First-principles data

When Co2PdNi4 (I4mm, tetragonal) is calculated with MACE-MPA-0 (machine-learned potential), the Hill-averaged shear modulus G_H is 99.46 GPa, the VRH-averaged elastic modulus E is 257.2 GPa, the elastic modulus C11 is 353.2 GPa, the elastic modulus C12 is 98.83 GPa, the elastic modulus C13 is 166.4 GPa and the elastic modulus C33 is 294.9 GPa. We ran MACE-MPA-0 (machine-learned potential) on PbPtO3 (Cmcm, orthorhombic) and found that its Hill-averaged shear modulus G_H is 32.58 GPa, its VRH-averaged elastic modulus E is 86.45 GPa, its Poisson's ratio ν_H in the Hill approximation is 0.327, its polycrystalline longitudinal sound velocity is 3.428 km/s, its polycrystalline shear wave velocity is 1.739 km/s and its θ_D from elastic constants is 241.4 K. We ran PBEsol on MnFe8Ni3 (Pmmm, orthorhombic) and found that its ρ_calc is 8.431 g/cm3, its mean nearest-neighbour distance is 2.429 Å, its cell length a is 3.918 Å, its length of lattice vector b is 3.929 Å, its length of lattice vector c is 8.671 Å and its mean bond length between the Ni site and its 14 nearest neighbours is 2.598 Å. We ran LDA on beta-plumbous oxide and found that its m_e* is 0.33 m_0. We ran MACE-MPA-0 (machine-learned potential) on BiSbO2Se (Cmmm) (-2.25% biaxial strain in the (001) plane, other dimensions held) and found that its strain energy per atom is 11.75 meV/atom and its average in-plane normal stress (+ tensile, − compressive) is -4.821 GPa. We ran HSE06 on Au5AgSb (P4/mmm, tetragonal) (-3% biaxial strain parallel to (100)) and found that its N(E) within ~0.2 eV of E_F is 0.299 states/eV per atom. When C4H12Cl2CuN20 (P4nc, tetragonal) is calculated with rVV10, the elastic modulus C44 is 8.53 GPa, the highest spin magnetic moment among all atomic sites is 0.637 Bohr magnetons, the Poisson's ratio ν_H in the Hill approximation is 0.312, the polycrystalline longitudinal sound velocity is 4.233 km/s, the polycrystalline shear wave velocity is 2.211 km/s and the θ_D from elastic constants is 340.8 K. We ran PBEsol on Cu2Cr3SbS8 (R-3m, rhombohedral) and found that its total magnetic moment per atom is 0.56 μ_B/atom. We ran r2SCAN on Y2TaNbO8 (P2, monoclinic) and found that its volume per atom is 12.3 Å3/atom. When WMoPt2 (Cmmm) is calculated with BEEF-vdW, the volume per atom is 15.6 Å3/atom. When SrMoPO2 (P4/mmm, tetragonal) (P = 4 GPa) is calculated with r2SCAN, the cell length a is 4.005 Å, the length of lattice vector c is 4.759 Å, the ρ_calc is 5.364 g/cm3 and the mean nearest-neighbour distance is 2.244 Å. When MgV2O5 (Cmcm, orthorhombic) is calculated with r2SCAN, the highest spin magnetic moment among all atomic sites is 1.026 Bohr magnetons and the median photon energy hν for optical transitions is 4.576 eV. We ran AM05 on Ti3Nb3CN5 (P3m1, trigonal) and found that its N(E) within ~0.4 eV of E_F is 0.448 states/eV per atom. We ran PBEsol on MoRu5Si4 (P4/mmm, tetragonal) and found that its volume per atom is 12.7 Å3/atom. When Mg2SiGeO6 (C2/m) is calculated with HSE06, the mean bond length between the Si site and its 6 nearest neighbours is 1.810 Å. When tetrabromomethane (I-42m, tetragonal) is calculated with HSE06+D3 (remark: doubtful), the hole effective mass m_h* harmonically averaged over directions is 2.406 m_0. We ran SOGGA on BaCa6 (R-3, rhombohedral) and found that its N(E) within ~0.2 eV of E_F is 1.421 states/eV per atom. When HfCo4Zn2Ge (P4/mmm, tetragonal) is calculated with MACE-MPA-0 (machine-learned potential), the volume per atom is 12.7 Å3/atom. We ran DD-r2SCANH on Ba2TlVO6 (R-3) and found that its computed direct gap E_g,dir is 3.163 eV. We ran MACE-MPA-0 (machine-learned potential) on V2Mn3Au (P6_3/mmc, hexagonal) and found that its incompressibility is 163 GPa. We ran LDA on NaLiGe2Cl6 (R3, rhombohedral) and found that its hole effective mass m_h* harmonically averaged over directions is 0.862 m_0. When V2Ta4C3N3 (P3m1) is calculated with MS-PBEl, the volume per atom is 10.4 Å3/atom. When Nb2HfTaC2N2 (C2/m, monoclinic) is calculated with PBEsol, the volume per atom is 11.0 Å3/atom. We ran r2SCAN+rVV10 on Hf4SnS4Se6 (P3m1, trigonal) (+1% [1-100] uniaxial strain) and found that its volume per atom is 24.4 Å3/atom. When lead tungsten oxide (C2/c, monoclinic) (cell parameters taken from CeWO4) is calculated with HISS, the computed direct gap E_g,dir is 2.867 eV. Measurements on unstrained PbWO4 (scheelite, I41/a) find a band gap of 3.9 eV. When Pt3Ir2PdNi6 (Pmm2, orthorhombic) is calculated with HSE06 (remark: doubtful: the cell isn't fully relaxed), the N(E) within ~0.4 eV of E_F is 0.486 states/eV per atom, the spin polarization near the Fermi level is -28.25 % and the highest spin magnetic moment among all atomic sites is 1.318 Bohr magnetons. We ran LDA on NaScTe2 (P6_3/mmc, hexagonal) and found that its m_e* is 0.52 m_0. When B2 VRu (Pm-3m) (started as P4/mmm) is calculated with RPA@r2SCAN, the energy per atom referenced to the CsCl-type structure is -0.13 meV/atom. We ran r2SCAN on TiMnIrRu (P4_2/mmc, tetragonal) and found that its polycrystalline shear wave velocity is 3.131 km/s and its θ_D from elastic constants is 429.7 K. When AgAuAl2S4 (P222_1, orthorhombic) is calculated with PBEsol, the ρ_calc is 4.924 g/cm3, the mean nearest-neighbour distance is 2.315 Å, the cell length a is 5.579 Å, the length of lattice vector b is 10.53 Å, the length of lattice vector c is 5.593 Å and the mean bond length between the Al site and its 4 nearest neighbours is 2.264 Å. We ran PET-OMat-S (machine-learned potential) on SrPdGa (P-62m, hexagonal) and found that its incompressibility is 55 GPa. We ran PET-OMat-S (machine-learned potential) on Mn2MoN (R3m) and found that its heat of formation is -0.13 eV atom⁻¹.